Calculations on rhombohedral As2S2Se [R3m] (under biaxial strain of +1% in the (0001) plane) with HSE06+D3 yield a calculated smallest valence-to-conduction band gap at the same k-point of 1.197 eV, a hole effective mass (harmonic mean over directions) of 0.485 m_e, an energy relative to the unstrained structure of 1.992 meV per atom and an average in-plane normal stress (+ tensile, − compressive) of 1.507 GPa.